Zr4TaN4 (001) surface [I4/m], 4.6 Å thick
functional: r²SCAN+SOC
E_vac − E_F: 2.82 eV

Ta2MnFe [P4/mmm]
functional: MACE-MPA-0 (machine-learned potential)
modulus of rigidity (Hill average): 99.82 GPa
polycrystalline Young's modulus (Hill): 263.3 GPa
elastic constant C11: 386.0 GPa
elastic constant C12: 164.2 GPa
elastic constant C13: 169.6 GPa
elastic constant C33: 400.4 GPa

AgCu4Bi [F-43m]
functional: optB88-vdW
remark: doubtful
DOS within ~0.4 eV of E_F: 0.238 states/eV per atom

Pd8AuZn2 (001) surface [C2/m], 5.9 Å thick
functional: PBEsol
E_surf: 1.83 J/m^2

La4AsTe3 [I4/mmm]
functional: HSE06
bulk modulus K: 61 GPa

trirutile NiTa2O6, substitutional molybdenum on the nickel site (MoNi), 1 out of 4
functional: r2SCAN
total magnetization of the cell: 8 μ_B
maximum atom-resolved spin moment: 1.848 μ_B

Mg3HfTi2N6 (010) surface [C2/m], 4.6 Å thick
functional: r2SCAN
E_vac − E_CBM: 3.87 eV

Zr5Fe4Rh [P4/mmm]
functional: r2SCAN
calculated band gap: 0.00 eV